Computed values

fcc Ag(110) on a post-perovskite CaPtO3(110) substrate | r2SCAN+rVV10 | shortest distance across 2.26 Å | interface dipole -1.76 eV
rock-salt PaAs(100) on a hexagonal LaBr3(10-11) substrate | r2SCAN+rVV10 | shortest distance across 2.87 Å | interface dipole -0.71 eV
cubic Ca(110) on a hexagonal GaN(11-20) substrate | r2SCAN+rVV10 | shortest distance across 2.22 Å | interface dipole -1.48 eV
γ′-Cu3Al(100) on a rhombohedral ZnCO3(10-14) substrate | r2SCAN+rVV10 | shortest distance across 1.89 Å | interface dipole -0.09 eV
P6/mmm TaB2(10-12) on Fm-3m CaS(100) | r2SCAN+rVV10 | shortest distance across 2.55 Å | interface dipole 1.50 eV
loellingite FeAs2(101) on a cubic InP(100) substrate | r2SCAN+rVV10 | shortest distance across 2.24 Å | interface dipole -0.77 eV
cubic LaZn(110) on a rhombohedral Ag3AsSe3(11-20) substrate | r2SCAN+rVV10 | shortest distance across 2.53 Å | interface dipole -1.25 eV
hexagonal TaB2(0001) on a tetragonal Pb2ZrTiO6(100) [perovskite (110)] substrate | r2SCAN+rVV10 | shortest distance across 2.03 Å
C2/m Nb2Se(001) on I23 Bi12SiO20(110) | r2SCAN+rVV10 | shortest distance across 2.08 Å | interface dipole 0.68 eV
tetragonal NbPd3(101) on an orthorhombic GeAsSe(001) substrate | r2SCAN+rVV10 | shortest distance across 2.44 Å | interface dipole -1.22 eV
orthorhombic SrRuO3(100) on a cubic Gd2O3(110) substrate | r2SCAN+rVV10 | shortest distance across 2.18 Å | interface dipole 1.50 eV
Fm-3m LaS(100) on I4mm BaSrTi2O6(110) [perovskite (100)] | r2SCAN+rVV10 | shortest distance across 2.57 Å | interface dipole -1.99 eV
cubic LaS(100) on an orthorhombic LaYO3(100) substrate | r2SCAN+rVV10 | shortest distance across 2.36 Å | interface dipole 0.09 eV
I41md TaP(103) on P21/m HfS3(001) | r2SCAN+rVV10 | shortest distance across 2.63 Å | interface dipole 0.03 eV
fcc Rh(111) on a rhombohedral Sb2Te3(0001) substrate | r2SCAN+rVV10 | shortest distance across 2.49 Å | interface dipole 0.59 eV
bcc W(100) on a rhombohedral Ba3Nb2O8(01-12) substrate | r2SCAN+rVV10 | shortest distance across 1.95 Å | interface dipole 1.90 eV
cubic LaMg(110) on a cubic RuSi(110) substrate | r2SCAN+rVV10 | shortest distance across 2.70 Å | interface dipole -1.96 eV
tetragonal CuInS2(101) on a SiO2(110) (I-42d) substrate | r2SCAN+rVV10 | shortest distance across 1.99 Å
β′-TaRu(110) on a SiO2(101) (I-42d) substrate | r2SCAN+rVV10 | shortest distance across 2.02 Å
hexagonal NbN(10-11) on a zircon-type TaBO4(100) substrate | r2SCAN+rVV10 | shortest distance across 2.05 Å | interface dipole -1.26 eV
rock-salt GdSb(100) on an orthorhombic Sr2Nb2O7(010) substrate | r2SCAN+rVV10 | shortest distance across 2.31 Å | interface dipole 0.25 eV
L12 Ni3Si(110) on a cubic AlAs(110) substrate | r2SCAN+rVV10 | shortest distance across 2.25 Å | interface dipole -0.41 eV
Pnnm PtGe2(101) on P-4m2 CdZnTe2(001) [zincblende (100)] | r2SCAN+rVV10 | shortest distance across 2.49 Å | interface dipole 0.13 eV
TiSi2(021) (Cmcm) on a CdSb-type ZnAs(100) substrate | r2SCAN+rVV10 | shortest distance across 2.32 Å | interface dipole -0.05 eV
cubic Mo3Si(100) on a cubic CaTe(100) substrate | r2SCAN+rVV10 | shortest distance across 2.72 Å | interface dipole 0.80 eV
rhombohedral Ni3Se2(10-11) on a hexagonal CdS(10-10) substrate | r2SCAN+rVV10 | shortest distance across 2.27 Å | interface dipole -0.52 eV
Fm-3m ScS(100) on Amm2 BaTiO3(100) | r2SCAN+rVV10 | shortest distance across 2.10 Å | interface dipole -1.48 eV
P4/nmm CuMnAs(100) on P-3m1 Tm2O2S(0001) | r2SCAN+rVV10 | shortest distance across 2.04 Å | interface dipole 0.61 eV
pyrite CoS2(100) on a Ruddlesden-Popper Ca3Ti2O7(100) substrate | r2SCAN+rVV10 | shortest distance across 2.89 Å | interface dipole 0.58 eV
rutile IrO2(110) on a rhombohedral SnSb2Te4(0001) substrate | r2SCAN+rVV10 | shortest distance across 2.03 Å | interface dipole 1.34 eV
α-Pt2Si(100) on a tetragonal Sr2TiO4(001) substrate | r2SCAN+rVV10 | shortest distance across 1.66 Å | interface dipole 3.13 eV
Fm-3m PtIn2(110) on P42/nmc HfO2(100) | r2SCAN+rVV10 | shortest distance across 2.24 Å | interface dipole 0.68 eV